Simulation summary

1. BiMoSbO6 (C2, #5), wavelength: 248: HSE06 248 nm refractive index calculated with the HSE06 hybrid functional 2.82, HSE06 birefringence at 248 nm 0.196